C (space group Fd-3m), Be on C's site next to interstitial C, charge -1, spin 1/2, about C1 symmetry, nucleus: C with 4 C at 1.44 to 1.57 Å, 2.26 Å from the atom with the most spin by HSE06 (remark: this charge is never the stable one) → isotropic ¹³C hyperfine coupling a 68.1 MHz, axial ¹³C hyperfine coupling b (A∥ = a + 2b) 5.58 MHz, net spin on the atom (in its Voronoi cell) 0.043 electrons, net s spin on the atom (in its PAW sphere) 0.010 electrons, net p spin on the atom (in its PAW sphere) 0.027 electrons
4H-SiC, fluorine-for-carbon substitution paired with a vanadium-for-silicon substitution, 4H polytype, charge 0, spin 1, on the hexagonal site of Si and the quasi-cubic site of C, about Cs symmetry, nucleus: C with 3 Si at 1.85 to 1.87 Å and 1 V at 2.01 Å, 2.01 Å from the atom with the most spin, mean of 2 alike by DD-PBE0 on HSE06 geometries → isotropic ¹³C hyperfine coupling a -13.3 MHz, axial ¹³C hyperfine coupling b (A∥ = a + 2b) 0.45 MHz, net spin on the atom (in its Voronoi cell) -0.011 electrons